Calculated properties

When Pd8AuSb2 [C2/m, monoclinic] is calculated with r2SCAN, the 5p-projected electron count per Sb site in the occupied bands is 3.1 and the Sb 5p-band center vs. EF (occupied states) is -4.67 eV.
We ran r²SCAN+rVV10 on K3AgPu2Se6 [C2/m] and found that its average net Bader charge per K atom is 0.79 e, its average net Bader charge per Ag atom is 0.44 e, its average net Bader charge per Pu atom is 1.85 e and its average net Bader charge per Se atom is -1.09 e.